Simulation summary

Task: estimate the MACE-MPA-0 (machine-learned potential) result for VNbTi₂O₈ (space group Cmm2) (12 GPa).
Answer: volume 10.6 Å³/atom

Q: What does DFT (PBE) give for Nb₅C₂N₃ (space group R3̄m) (+0.5% equibiaxial strain in (101̄0))?
A: The volume is 11.1 Å³/atom.

Task: estimate the DFT (PBE) result for ordered Ga₁.₅Al₀.₅O₃ (space group R3) (+4.5% equibiaxial strain in (0001)).
Answer: hole mass (harmonic mean over directions) 1.565 m_e, energy relative to the unstrained cell 50.96 meV/atom and mean in-plane stress, positive in tension 17.79 GPa

Q: What does PBE0@PBE give for monoclinic WZnO₄ (+2% equibiaxial strain in (100))?
A: The calculated band gap is 5.29 eV.